When cubic Al₃Sc in Pm-3m, cubic (L12 structure, in biaxial tension in (111), equal strains in the plane, free along its normal) is calculated with RPBE (remark: past the first instability in r2SCAN), the mean in-plane true stress σ_∥ (biaxial ε = 24%) is 12.2 GPa and the mean in-plane true stress σ_∥ (biaxial ε = 26%) is 11.7 GPa.